formula & case & theory & remark & distance of the molecule's chlorine atom from the attacked silicon atom [angstrom] \\
\hline
Si-rich a-SiN:H with 13 at.% H (Si52N56H16 model) & reaction Si-H + HCl → Si-Cl + H2 of one molecule with one Si-H bond, at one 1.5 Å bond picked for a low transition state and for a low product, with the attacked Si bonded to 1 H, 2 N and 1 Si, and the leaving H to 1 Si, in the product & r²SCAN+rVV10 & the glass is a bond-switching model & 2.11 \\